Computed values

otherwise bare (10-10) surface of β-Si$_3$N$_4$ with 3.0 Cl adatoms per nm², in-plane supercell area: 1.32 nm2 by r2SCAN+rVV10 (remark: a rebuilt layer, which a real surface needn't reach) -> highest occupied energy level in the top half of the slab with respect to vacuum -6.43 eV, CBM of the slab's upper half vs. vacuum -3.25 eV
hydroxylated MgO(111), with 13.1 bridging OH per nm², after adsorbing 6.6 HF per nm², 0.92 nm² cell by r2SCAN+rVV10 (remark: a rebuilt layer, which a real surface needn't reach) -> highest occupied energy level in the top half of the slab with respect to vacuum -5.95 eV, CBM of the slab's upper half vs. vacuum -0.97 eV
amorphous HfO$_2$ with an initial OH coverage of 6.7 nm⁻², after substitution of 0.8 OH/nm² by Cl, in-plane supercell area: 1.20 nm2 by r2SCAN+rVV10 (remark: one patch of a glass that a learned potential made) -> highest occupied energy level in the top half of the slab with respect to vacuum -6.30 eV, CBM of the slab's upper half vs. vacuum -1.84 eV
rearranged form of fluorinated rutile TiO2(110), with terminal F and bridging F, after replacing 5.2 O per nm² by 2 F each, in-plane supercell area: 1.15 nm2 by r2SCAN+rVV10 (remark: a rebuilt layer, which a real surface needn't reach; sensitive to the slab's thickness) -> highest occupied energy level in the top half of the slab with respect to vacuum -9.60 eV, CBM of the slab's upper half vs. vacuum -6.26 eV
AlN(10-10), with one NH2 on each top Al and one H on each top N, after adsorbing 1.1 HF per nm², in-plane supercell area: 0.93 nm2 by HSE06//r2SCAN+rVV10 -> highest occupied energy level in the top half of the slab with respect to vacuum -5.80 eV, CBM of the slab's upper half vs. vacuum -0.89 eV
reconstruction of the clean β-phase Ga$_2$O$_3$ (010) face, with 0.7 O removed per nm² and 2 F put in place of each, in-plane supercell area: 1.37 nm2 by r2SCAN+rVV10 (remark: a rebuilt layer, which a real surface needn't reach) -> highest occupied energy level in the top half of the slab with respect to vacuum -7.04 eV, CBM of the slab's upper half vs. vacuum -5.00 eV
initially pristine α-Al$_2$O$_3$(0001) with HBr adsorbed at 10.2 nm⁻², in-plane supercell area: 1.37 nm2 by r2SCAN+rVV10 (remark: a rebuilt layer, which a real surface needn't reach) -> highest occupied energy level in the top half of the slab with respect to vacuum -7.38 eV, CBM of the slab's upper half vs. vacuum -3.01 eV
rearranged OH-terminated amorphous InGaZnO$_4$ after adsorption of 5.2 HF/nm², in-plane supercell area: 1.16 nm2 by r2SCAN+rVV10 (remark: a rebuilt layer, which a real surface needn't reach; one patch of a glass that a learned potential made) -> highest occupied energy level in the top half of the slab with respect to vacuum -7.19 eV, CBM of the slab's upper half vs. vacuum -4.93 eV
Cl-saturated Si(111) (one Cl bonded to each top Si atom) after 3.5 Cl per nm² has been adsorbed, in-plane supercell area: 1.15 nm2 by r2SCAN+rVV10 (remark: a rebuilt layer, which a real surface needn't reach; this method missed its lab check on level shifts) -> highest occupied energy level in the top half of the slab with respect to vacuum -6.13 eV, CBM of the slab's upper half vs. vacuum -5.47 eV